Calculated properties

CsLaTe$_2$(11$\bar{2}$0) slab [No. 166], 9.4 Å thick film by PBEsol => specific surface energy 0.4 J/m²